First-principles data

Task: estimate the rev-vdW-DF2 result for Zn(C2H5)2 adsorbed on Rh(111) precovered with 1.3 hfac per nm² (1.57 nm² cell, hfac: hexafluoroacetylacetonate) (remark: an adsorbed state may be short-lived; it may split as it lands).
Answer: d_min(C–Rh), adsorbate C to surface Rh 2.51 angstrom, d_min(H–Rh), adsorbate H to surface Rh 1.93 angstrom, length of the longest Zn-C bond within the adsorbed species 2.01 angstrom, adsorbate C–H bond length 1.15 angstrom and maximum C-C bond length within the adsorbate 1.53 angstrom